First-principles data

According to r2SCAN, RbLi2Be2F7 (space group P21/c) has a computed smallest direct gap of 8.38 eV.
At the r2SCAN+rVV10 level, PdTe2Se4 (space group Cmmm, #65) shows a L* (CIELAB colour) of 89, an a* value of 1, a CIELAB b* (+ yellow, − blue) of 2 and a C* of 3.
According to r2SCAN, VAg6F12 (space group R-3, #148) has an electron density-of-states effective mass of 6.6 m₀, an effective conduction band density of states (300 K) of 4.2e+20 cm^-3, a ΔE to next CB (same spin) of 0.15 eV, a mh* of 17 m₀, a valence-band density-of-states effective mass of 19 m₀ and a VB effective density of states at 300 K of 2.1e+21 cm^-3.
At the r2SCAN+rVV10 level, the 119Sn Mössbauer parameters of Sn2In3AgSe8 (space group R3m, #160) shows a mean IS (vs. CaSnO3 or SnO2) of 2.61 mm/s.
At the r2SCAN+rVV10 level, C15H12Cl2N2 (space group P-1, #2) shows an average volume per atom of 10.2 Å³ per atom.
According to r2SCAN+rVV10, Tl4CsCl5 (space group Immm, #71) has a CBM effective mass of 0.55 m₀.
At the r2SCAN level, InAu6Pd (space group Amm2, #38) shows a dNN(Au–Au) of 2.83 Å and a minimum palladium–indium bond distance d_min of 2.87 Å.
At the r2SCAN level, Au5Pt (space group Cmmm, #65) shows a Drude plasma frequency of 6.79 eV, a Fermi-surface rms average of vF of 10.3 ×10⁵ m/s, a bulk resistivity × electron mean free path of 11.7 ×10⁻¹⁶ Ω m², a lowest free-carrier plasma energy of 6.53 eV, a largest intraband plasma frequency of 7.00 eV and a resistivity × MFP along the best axis of 10.7 ×10⁻¹⁶ Ω m².
According to r2SCAN, AgSe2 (space group Pnnm) has a Drude plasma frequency of 4.59 eV, a Fermi-surface rms average of vF of 6.56 ×10⁵ m/s, a bulk resistivity × electron mean free path of 15.7 ×10⁻¹⁶ Ω m², a lowest free-carrier plasma energy of 4.17 eV, a largest intraband plasma frequency of 5.11 eV and a resistivity × MFP along the best axis of 13.0 ×10⁻¹⁶ Ω m².
At the r2SCAN level, Zn2Cu4La3 (space group C2/m, #12) shows an average volume per atom of 21.3 Å³ per atom.
According to r2SCAN, Pd5LaSb2 (space group Immm, #71) has a real part of the dielectric constant at a wavelength of 633 nm of -2.9 and an imaginary part of the dielectric function at 633 nm of 14.
According to r2SCAN, Ga4NiYb (space group Cmcm, #63) has an optical absorption per unit volume of a small spherical particle in water between 400 and 700 nm of 12 μm²/μm³ and an optical absorption per unit volume of a small spherical particle in water between 700 and 1350 nm of 3.6 μm²/μm³.